Computed values

Ruddlesden-Popper Sr5Hf4O13, stress-free, space group Cmc21, the ideal Ruddlesden-Popper cell's axes a ≤ b, single domain at 0 K and fixed strain; LDA (remark: not checked against measurements); total (electronic + ionic) dielectric constant along a: 26.6; b-axis static dielectric constant: 26.6; zero-frequency relative permittivity for E ∥ c: 20.8